Ti2Si (space group #140)
functional: hybrid DFT (HSE06)
density of states N(E) averaged over approximately E_F ± 0.4 eV: 0.369 states/eV per atom

NaPrSe2 (space group R-3m)
functional: DFT (PBEsol)
magnetization M: 0.50 Bohr magnetons per atom

Al5InAs6 (space group #162)
functional: hybrid DFT (HSE06)
volume per atom: 18.9 Å3/atom

Ag2HgGeS3Te (space group #8)
functional: PET-OMat-S (machine-learned potential)
E_f: -0.18 eV atom⁻¹

Ba2SiO4 (space group #70)
functional: SCAN+rVV10
E_f: -3.28 eV atom⁻¹
observed: Ba2SiO4 (Pnma): formation enthalpy -2287.8 kJ/mol, or -3.3874 eV/atom (298 K)

BaZnO2 (space group Cmcm)
functional: DFT (r2SCAN)
d_max from Zn to its first coordination shell: 2.008 Å

Au2CrO2 (space group #164), biaxially strained by +1% in the (0001) plane, cell otherwise fixed
functional: HISS
remark: doubtful
density of states N(E) averaged over approximately E_F ± 0.2 eV: 0.148 states/eV per atom

Hf2TiPt9 (space group #164), (0001)-plane biaxial strain: -2.25%
functional: PET-OMAD-S (machine-learned potential)
ΔE vs. the undeformed cell: 24.77 meV/atom
mean biaxial stress (tension positive): -12.17 GPa